| Formula | Case | Theory | Remark | Stable charge state at the VBM of 4H-SiC [e] | Thermodynamically stable charge state with the Fermi level at the 4H-SiC CBM [e] |
|---|---|---|---|---|---|
| La_Si defect near the polar-face SiO2/4H-SiC interface | 4H-SiC(000-1)/SiO2, C face, interface 2, 0.9 Å inside the SiC, site coordination 4 C | HISS | one site in one model; shallow levels aren't counted; includes a wider rearrangement of the stack; its depth differs with its charge | 1 | -3 |